DFT results

| crystal | case | theory | result |
|---|---|---|---|
| gaseous Mo(C6H6)(CO)2 | name: (benzene)dicarbonylmolybdenum | ωB97X-D3(BJ) | net atomic charge of molybdenum in the Hirshfeld scheme 0.32 e; Hirshfeld charge on the benzene ligand -0.02 e; Hirshfeld partial charge on each coordinated CO -0.15 e |
| gaseous MoO2(OH) | name: hydroxodioxomolybdenum | ωB97X-D3(BJ) | net atomic charge of molybdenum in the Hirshfeld scheme 0.90 e; net Hirshfeld charge on each monatomic O ligand of the central Mo -0.37 e; OH group charge (Hirshfeld) -0.16 e; Hirshfeld spin on Mo 0.94; Hirshfeld spin population on each terminal O atom bonded to the central Mo 0.02; Hirshfeld spin on the coordinated OH group 0.01 |
| gaseous Mo(OEt) | name: ethoxomolybdenum | ωB97X-D3(BJ) | net atomic charge of molybdenum in the Hirshfeld scheme 0.28 e; q_Hirshfeld(OEt) -0.28 e; Hirshfeld spin on Mo 4.81; net Hirshfeld spin of the OC2H5 fragment 0.19 |
| gaseous Mo(CO)(NH3) | name: ammine(carbonyl)molybdenum | ωB97X-D3(BJ) | net atomic charge of molybdenum in the Hirshfeld scheme 0.10 e; Hirshfeld fragment charge of CO -0.31 e; partial charge carried by the NH₃ ligand in the Hirshfeld scheme 0.22 e; Hirshfeld spin on Mo 3.87; sum of Hirshfeld spin populations on C and O of the carbonyl ligand 0.03; sum of Hirshfeld atomic spin populations over the NH3 ligand 0.10 |